DFT results

aluminum at the Σ5 (310)[001] symmetric tilt grain boundary in bcc molybdenum, replacing molybdenum 1.2 Å from the grain-boundary plane, one solute atom for every 0.78 nm² by DFT-r2SCAN (remark: this method missed its lab check) => segregation energy from a substitutional site in bulk Mo (negative if bound) -0.14 eV